Computed values

Calculations on Sc2Se2Te (Immm) with MACE-MPA-0 (machine-learned potential) yield a bulk modulus of 36 GPa. With GGA-PBEsol, we obtain for Ag1 Zn4 (#12) a bulk modulus of 97 GPa. With PET-OMAD-S (machine-learned potential), we obtain for Ag2 Ba3 Cu1 In3 Mg6 (#42) a bulk modulus of 36 GPa. Calculations on Sc4Zr2Al2SiC (I4/mmm) with PET-OMAD-S (machine-learned potential) yield a bulk modulus of 87 GPa. Calculations on Rb2AsOF5 (I4mm) with SevenNet-l3i5 (machine-learned potential) yield a bulk modulus of 14 GPa. Calculations on Cu2ZnSiO4 (C2/m) with SevenNet-0+D3(BJ) (machine-learned potential) yield a bulk modulus of 165 GPa. Calculations on Cu1 Ge1 Si1 Ti1 (#129) with GGA-PBEsol yield a bulk modulus of 140 GPa. With EAM (force field), we obtain for Ag2 Al1 Au5 (#55) a bulk modulus of 141 GPa. Calculations on Ba4 P1 Sn1 (#123) with MACE-MPA-0 (machine-learned potential) yield a bulk modulus of 25 GPa. With EAM (force field), we obtain for Ag6 Au8 Pt1 (#148) a bulk modulus of 134 GPa. Calculations on Cu3 O6 Sr2 Y1 (#123) with MACE-MPA-0 (machine-learned potential) yield a bulk modulus of 96 GPa. With PET-OMat-S (machine-learned potential), we obtain for Ir1 Ni5 (#8) a bulk modulus of 215 GPa.